Calculated properties

Formula; Space group; Case; Functional; Remark; Result; lab value
Ni17O4(AsO6)2(AsO4)4; P2/m; (100) surface; r2SCAN+U; -; surface energy 1.58 J/m²; -
trigonal Cs3Sb2Br9; -; -; DFT (r2SCAN); -; net moment 0.00 μB per atom; -
PrLu8Y7O16(O2)8; Cm; -; hybrid DFT (HSE06); 4f levels left out; calculated band gap 5.72 eV; -
KEuAsSe3; P21/c; -; r2SCAN+rVV10; the magnetic order is undecided; net moment 1.17 μB per atom; -
intermetallic Ba2Pd17; R-3m; -; DFT (r2SCAN); -; calculated band gap 0.00 eV; -
Ca2Ga2GeO7; Cmm2; -; r2SCAN+U, scaled to measurement; -; energy of Mn²⁺'s emission from r2SCAN+U 2.07 eV; -
intermetallic FeCo6Ga3; P21/m; (10-2) surface; RPBE; on (10−2), C next to Co, O to Co and Fe; "barrier to splitting gaseous CO2 in RPBE 0.596 eV; transition-state energy for splitting CO2 in RPBE 0.60 eV"; -
intermetallic HfAl2; Fd-3m; -; DFT (r2SCAN); -; "density 7.52 g/cm³; energy above competing phases -47 meV/atom; cohesive energy 5.02 eV/atom; states at Fermi level 0.23 per eV per atom"; HfAl2 (P63/mmc): density 7.532 g/cm³ (X-ray)